Simulation summary

Ba3SrIr4 [Pm, monoclinic] by r²SCAN → avg. distance from Ba to its 13 NNs 3.681 Å, avg. distance from Sr to its 13 NNs 3.648 Å